Calculated properties

We ran PBEsol on the point defect Cu_Ni (site 2 of 2) in La4Ni3O8 (lanthanum nickel oxide) (I4/mmm) (1 of 6 replaced) and found that its N(E) within ~0.4 eV of EF is 0.262 states/eV per atom, its spin polarisation in the vicinity of the Fermi level is -7.95 %, its net spin magnetisation per cell is 0.832 μ_B and its largest local spin magnetic moment μ_spin is 0.355 μ_B.